B3LYP-D4/C-PCM with 12 explicit outer waters gives aqueous [Cu(C10H12N2O8)(OH)]³⁻ (octahedral, doublet, ligand bound by 2 amine N and 3 carboxyl O; ligand, in any protonation state: ethylenediaminetetraacetate) a mean bond length from Cu to the ligand's carboxyl O of 2.160 Å, a mean bond length from Cu to the ligand's amine N of 2.247 Å, a mean bond length from Cu to hydroxide of 1.941 Å, a number of hydrogen bonds donated to the outer waters of 0.00 and a number of hydrogen bonds accepted from the outer waters of 12.